- rhombohedral Pb2NI (R-3m): PET-MAD-S 1.6 (machine-learned potential) VRH shear modulus G 19.54 GPa, Young's modulus (Voigt–Reuss–Hill average) 52.13 GPa, c11 72.22 GPa, c12 46.80 GPa, c13 35.09 GPa, c33 92.77 GPa